According to transition-state theory with Eckart tunneling on ωB97M-V//ωB97X-D3(BJ), the gas-phase protolysis Rh(CH2CHCH2)3 + HN(CH3)2 → Rh(CH2CHCH2)2(N(CH3)2) + CH3CHCH2 (remark: this method missed its lab check on rates) has a log10 k_HPL at 100 °C (k in cm³/molecule/s) of -27.3, a log10 k_HPL at 200 °C (k in cm³/molecule/s) of -24.9, a log10 k_HPL at 300 °C (k in cm³/molecule/s) of -23.2 and a log10 k_HPL at 400 °C (k in cm³/molecule/s) of -22.0. According to transition-state theory with Eckart tunneling on r²SCAN-D4//ωB97X-D3(BJ), the gas-phase ligand exchange Cu(dmap)2 + BH3 → CuH(dmap) + BH2OCH(CH2N(CH3)2)(CH3) (dmap: 1-dimethylamino-2-propoxide) (remark: not checked against measurements; in ωB97M-V at 300 °C it's limited by collisions, so only an upper bound; overstated, as the saddle lies below the reactants) has a log10 k_HPL at 100 °C (k in cm³/molecule/s) of -9.2, a log10 k_HPL at 200 °C (k in cm³/molecule/s) of -9.2, a log10 k_HPL at 300 °C (k in cm³/molecule/s) of -9.1 and a log10 k_HPL at 400 °C (k in cm³/molecule/s) of -9.2. At the transition-state theory with Eckart tunneling on CCSD(T)//ωB97X-D3(BJ) level, the gas-phase reaction SiHCl3 + N2H4 → SiCl3NHNH2 + H2 (remark: the same calculation in ωB97M-V missed its lab check on rates) shows a log10 k_HPL at 100 °C (k in cm³/molecule/s) of -34.0, a log10 k_HPL at 200 °C (k in cm³/molecule/s) of -30.0, a log10 k_HPL at 300 °C (k in cm³/molecule/s) of -27.3 and a log10 k_HPL at 400 °C (k in cm³/molecule/s) of -25.3. According to transition-state theory with Eckart tunneling on r²SCAN-D4//ωB97X-D3(BJ), the gas-phase formation of Sn(SiHCl2)Cl3 and HCl from SnCl4 and SiH2Cl2 by silylation (remark: not checked against measurements) has a log10 k_HPL at 100 °C (k in cm³/molecule/s) of -39.6, a log10 k_HPL at 200 °C (k in cm³/molecule/s) of -34.3, a log10 k_HPL at 300 °C (k in cm³/molecule/s) of -30.7 and a log10 k_HPL at 400 °C (k in cm³/molecule/s) of -28.2.